Computed values

We ran rev-vdW-DF2 on the band of the C-C stretch of CH3 bonded to C (mixed with the Si-O stretch of O bonded to C and Si; O-C stretch of CH2 bonded to C and O; one mode per cell) at the reacting site after the step O-H* + SiMe3(OEt) → O-SiMe2(OEt)* + CH4 on α-cristobalite SiO$_{2}$(101) slab bearing 4.9 single silanols (≡Si-OH) per square nanometer of surface (slab model with a cell area of 1.6 nm²) (remark: the product may have lower forms) and found that its mean length of the stretching bonds is 1.513 Å.
When the band of the antisymmetric N-H stretch of hydrogen-bonded NH2 bonded to Al and Hf (one mode per cell) at the reacting site after the step N-H* + N-Hf(NH2)3* → (N)2Hf(NH2)2* + NH3 (earlier: HfCl4 binds at N-H and loses Cl as HCl, then NH3 replaces the grafted group's Cl with NH2, releasing HCl (three times)) on NH$_{2}$/H-terminated AlN(10$\bar{1}$0) (one NH$_{2}$ on each surface Al, one H on each surface N) (slab model with a cell area of 0.9 nm²) is calculated with r2SCAN+rVV10 (remark: the product may have lower forms), the mean length of the stretching bonds is 1.025 Å, the Cartesian force constant between the bond's two atoms (along the bond) is 36.9 eV/Å² and the hydrogen-bond length from H to N is 2.20 Å.
When the band of the Sn-H stretch of SnH bonded to three Si (one mode per cell) at the reacting site after the step GeH4(g) → GeH3* + H* (at the two atoms of one dimer (bare Si and bare Sn)) on clean Si(001)-2×1 (2.4 nm² cell) is calculated with rev-vdW-DF2 (remark: the product may have lower forms), the mean length of the stretching bonds is 1.731 Å.
When the band of the N-H stretch of hydrogen-bonded NH bonded to two Si (the lower in wavenumber of 2 such; one mode per cell) at the reacting site after the step N-H* + SiCl4 → N-SiCl3* + HCl on NH$_{2}$/NH-terminated β-Si$_{3}$N$_{4}$(0001) (6.0 NH$_{2}$ nm⁻², 6.0 NH nm⁻²) (slab model with a cell area of 1.5 nm²) is calculated with rev-vdW-DF2 (remark: the product may have lower forms), the mean length of the stretching bonds is 1.055 Å.
We ran rev-vdW-DF2 on the band of the symmetric Ru-Si stretch of SiH bonded to three Ru (one mode per cell) at the reacting site before the step SiH2* → SiH* + H* (earlier: SiH4 dissociates at its bond to H, then the fragment gives H to the face) on Ru(0001) with no preadsorbed species (slab model with a cell area of 1.0 nm²) (remark: one H had left the Si atom beforehand, which the equation doesn't show) and found that its mean length of the stretching bonds is 2.364 Å.
We ran rev-vdW-DF2 on the band of the C-H stretch of CH bonded to two C and Ru (5 modes per cell) at the reacting site after the step O-H* + RuCp2 → O-Ru(C5H5)* + CpH on hydroxylated m-HfO$_{2}$($\bar{1}$11) with 2.3 terminal and 2.3 bridging OH groups per nm² (slab model with a cell area of 1.3 nm²) (remark: the product may have lower forms) and found that its mean length of the stretching bonds is 1.090 Å.
When the band of the La-O stretch of O bonded to Hf and two La (mixed with the Hf-Cl stretch of Cl bonded to Hf; one mode per cell) at the reacting site after the step HfCl4 → HfCl3* + Cl* on bare h-La$_{2}$O$_{3}$(0001) (slab model with a cell area of 1.2 nm²) is calculated with rev-vdW-DF2 (remark: other bonds also changed, which the equation doesn't show; the product may have lower forms), the mean length of the stretching bonds is 2.544 Å.
We ran r2SCAN+rVV10 on the band of the Al-O stretch of OH bonded to Al (mixed with the Al-O stretch of O bonded to Al, Ga and Zn; the higher in wavenumber of 2 such; one mode per cell) at the reacting site after the step O-AlMe(OiPr)* + H2O → O-Al(OH)(OiPr)* + CH4 (earlier: AlMe2(OiPr) monomer binds at O-H and loses Me as CH4) on amorphous InGaZnO$_{4}$ with 6.9 OH/nm² (slab model with a cell area of 1.2 nm²) (remark: one small patch, and a learned potential made the glass; the product may have lower forms) and found that its mean length of the stretching bonds is 1.704 Å, its Cartesian force constant between the bond's two atoms (along the bond) is 23.3 eV/Å² and its share of the named motion in the band is 50 %.
When the band of the Al-O stretch of OH bonded to two Al (mixed with the bend of OH bonded to two Al; one mode per cell) at the reacting site after the step O-H* + (O)2HfCl2* → (O)3HfCl* + HCl (earlier: HfCl4 binds at O-H and loses Cl as HCl, then the grafted group loses Cl as HCl to another O-H) on hydroxylated α-Al$_{2}$O$_{3}$(0001) surface with 15.3 bridging OH groups per nm² (slab model with a cell area of 1.4 nm²) is calculated with r2SCAN+rVV10 (remark: the product may have lower forms), the mean length of the stretching bonds is 1.831 Å and the Cartesian force constant between the bond's two atoms (along the bond) is 9.7 eV/Å².
We ran r2SCAN+rVV10 on the band of the antisymmetric Ga-N stretch of N bonded to three Ga and Hf (mixed with the symmetric Hf-N stretch of N bonded to three Ga and Hf; the highest in wavenumber of 3 such; one mode per cell) at the reacting site after the step HfCl4 → HfCl3* + Cl* on bare GaN(10-10) (1.0 nm² cell) (remark: the product may have lower forms) and found that its mean length of the stretching bonds is 1.994 Å, its Cartesian force constant between the bond's two atoms (along the bond) is 5.4 eV/Å² and its share of the named motion in the band is 51 %.
When the band of the C-H stretch of CH3 bonded to three Mo (the 2nd highest in wavenumber of 3 such; one mode per cell) at the reacting site after the step InMe3 → InMe2* + Me* on Mo(110) with no preadsorbed species (slab model with a cell area of 1.1 nm²) is calculated with rev-vdW-DF2 (remark: the product may have lower forms), the mean length of the stretching bonds is 1.130 Å.
We ran rev-vdW-DF2 on the band of the Si-H stretch of SiH bonded to two Ge and Si (one mode per cell) at the reacting site after the step SiH3CH3(g) → SiH2CH3* + H* (at the two atoms of one dimer (bare Si and bare Si)) on clean Si0.5Ge0.5(001)-2×1 (2.5 nm² cell) (remark: the product may have lower forms) and found that its mean length of the stretching bonds is 1.508 Å.